Computed values

According to DFT (r2SCAN), Y₃Ni₂Zn₉ in Immm, no. 71 has an average Y Bader charge of 1.65 e, an average Ni Bader charge of -0.56 e and an average Zn Bader charge of -0.43 e.

According to DFT (r2SCAN), YCoSi in Pnma, no. 62 has a Drude plasma energy ħΩ_p of 2.17 eV, an rms band velocity at the Fermi level of 2.09 ×10⁵ m/s, a ρ0 × λ of 23.4 ×10⁻¹⁶ Ω m², a smallest intraband plasma frequency of 1.80 eV, a highest plasma frequency ωp in any direction of 2.61 eV and a ρ × λ (best axis) of 16.6 ×10⁻¹⁶ Ω m².

At the r2SCAN+rVV10 level, KLiSeCl₆ in P312, no. 149 shows an ab-plane hole mass of 19 m₀ and an effective mass of holes in the c direction of 24 m₀.

According to DFT (r2SCAN), FeCo₇ in P4/mmm, no. 123 has a number of electrons in occupied 3d states per Fe atom of 6.7, an occupied Fe 3d band center relative to the Fermi level of -3.05 eV, a number of electrons in occupied 3d states per Co atom of 7.8 and an occupied Co 3d band center relative to the Fermi level of -2.88 eV.

At the hybrid DFT (HSE06) level, C10H8Cl2N2S2Si in P-1 shows a calculated energy band gap of 3.5 eV.

At the DFT (r2SCAN) level, Rh₅IrGa₆ in Immm, no. 71 shows a wavelength of the dip in R(λ) of 650 nm and a reflectivity at the dip of 43 %.

According to r2SCAN+rVV10, BOS in P1, no. 1 has a density of states effective mass for electrons of 5.5 m₀, an effective density of states in the conduction band at room temperature of 3.3e+20 per cm³, an energy of the next conduction band above the lowest one of 2.61 eV, a mh* of 0.86 m₀, a m*_DOS,h of 0.93 m₀ and an effective density of states for holes at room temperature of 2.2e+19 per cm³.

At the DFT (r2SCAN) level, Pb(OH)₂ (lead hydroxide) in Cm, no. 8 shows a conduction-band effective mass of 0.49 m₀.

At the r2SCAN+rVV10 level, FrCu2BrCl2 in P21/m shows a volume per atom of 26 Å³/atom.

At the DFT (r2SCAN) level, Ti₃Co₂Ni in P4/mmm, no. 123 shows a magnetic moment of 0.0 μB/atom.

According to DFT (r2SCAN), La₅Au₂Sn in I4/mcm, no. 140 has a magnetization of 0.054 T and a spin polarization at EF of 2 %.

At the DFT (r2SCAN) level, CuAmOSe in P4/nmm, no. 129 shows a N(EF) including spin-orbit coupling of 0.64 per eV per atom.

According to DFT (r2SCAN), litidionite (KNaCuSi₄O₁₀) has a m* of holes at 12° from the a-axis of 7.0 m₀ and a hole eff. mass (14° from c) of 29 m₀.

According to DFT (r2SCAN), Ba₂Pb(AsO₄)₂ in R3̄m, no. 166 has a ΔE_hull of 11 meV per atom, a cohesive energy of 4.88 eV per atom, a ρ_calc of 6.30 g cm⁻³ and a formation energy with SOC of -2.128 eV per atom.

According to DFT (r2SCAN), Tb₃Tl₅ in Cmcm, no. 63 has a real part of the relative permittivity at 633 nm of -5.4 and an Im(ε) at 633 nm of 22.

At the DFT (r2SCAN) level, Ni4In in I4/m shows a mean atoms-in-molecules (AIM) basin volume for Ni of 11.7 Å3 and a mean atoms-in-molecules (AIM) basin volume for In of 14.4 Å3.